Computed values

With r²SCAN+rVV10, we obtain for a shorted MIM capacitor with a wurtzite Al₀.₆₇Sc₀.₃₃N(0001) dielectric and V(001) electrodes (8 cation planes thick, ordered alloy with zigzag chains of the rarer cation, bcc V strained to fit the film, single domain, at the interface that the polarization points away from) (remark: not checked against measurements; the electrode is strained by up to 5.4%; an interface reacted) an interfacial Sc–V contact density (Sc in the film, V in the electrode) of 14.5 per nm², a minimum distance between Sc in the film and V in the electrode of 2.71 Å and an average length of interfacial contacts between Sc atoms of the film and V atoms of the electrode of 3.11 Å.